The band of the symmetric Si-H stretch of SiH3 bonded to Si (one mode per cell) at the reacting site after the step SiH4(g) → SiH3* + H* (at two neighbouring top atoms (bare Si and bare Si)) on otherwise H-covered Si(111) (1.2 nm² cell) was studied in rev-vdW-DF2 (remark: not checked against measurements; the product may have lower forms), where its IR intensity per cell from the dynamic dipole normal to the surface equals 21 km/mol.